First-principles data

CdIn2GeN4 (I-42m) by vdW-DF2 → E_form 0.13 eV/atom
trigonal Ti2SSe2Te (P3m1) by r²SCAN+rVV10 (remark: doubtful: it includes the strain energy of another functional's geometry) → E_form -1.25 eV/atom
rhombohedral YFClI (R3m) by HSE06+D3(BJ) → E_form -2.98 eV/atom
rhombohedral Zn3CdBe3Te7 (R3m) by vdW-DF3-opt2 (remark: doubtful: it includes the strain energy of another functional's geometry) → E_form -0.34 eV/atom
trigonal Pt3S4Se2 (P3m1) by rVV10 → E_form -0.42 eV/atom
orthorhombic Al2CuIrMo2 (F222) by PET-OMAD-S (machine-learned potential) → E_form -0.17 eV/atom
trigonal AuPAs (P3m1) by DFT-LDA → E_form 0.06 eV/atom
tetragonal Mg2K3F7 (I4/mmm) by r²SCAN+D3(BJ)-ATM → E_form -3.51 eV/atom
P2Te (P21/m) by HSE06+D3(BJ) (remark: doubtful: it includes the strain energy of another functional's geometry) → E_form 0.12 eV/atom
Cs2Rb2OBr2 (I4/mmm) by r2SCAN meta-GGA → E_form -1.70 eV/atom
Ga3Al2N4P (Cm) by r²SCAN+SOC (remark: doubtful: it includes the strain energy of another functional's geometry) → E_form -0.84 eV/atom
monoclinic AuAgBa2Sb2 (Pc) by PET-MAD-S 1.6 (machine-learned potential) → E_form -0.97 eV/atom
tetragonal SnAg2CuTe4 (I-42m) by DFT (PBEsol) → E_form -0.06 eV/atom
orthorhombic AlIn3As2Sb2 (Cmm2) by optB86b-vdW (remark: doubtful: it includes the strain energy of another functional's geometry) → E_form -0.14 eV/atom
rhombohedral ZnNiPtLa (R3m) by r2SCAN meta-GGA → E_form -0.69 eV/atom
monoclinic HgZnMgO3 (P2/m) by DFT (PBEsol) → E_form -1.49 eV/atom
SrPtAs (P-6m2) by rSCAN → E_form -1.13 eV/atom
monoclinic Al4SiGe3P4 (Cm) by HSE06 hybrid DFT → E_form -0.42 eV/atom
orthorhombic HfSi3CGe3 (Pmm2) by mBEEF → E_form 0.08 eV/atom
monoclinic PdSrO3 (C2/m) by DFT (PBEsol) → E_form -1.52 eV/atom
VRu2Si (P4/mmm) by BEEF-vdW → E_form -0.50 eV/atom
rhombohedral Pb5Se4Te (R-3m) by optB88-vdW (remark: doubtful: it includes the strain energy of another functional's geometry) → E_form -0.56 eV/atom
rhombohedral Al2GaLuS6 (R3m) by DFT (PBEsol) → E_form -1.20 eV/atom
VCrB (Ima2) by rMS-RPBEl → E_form -0.43 eV/atom